ωB97X-D3(BJ) run on gaseous SiF3(iPr-amd)⁺, doublet, cation of: (N,N'-diisopropylacetamidinato)trifluorosilane finished: Hirshfeld spin population on the N,N'-diisopropylacetamidinato ligand = 0.97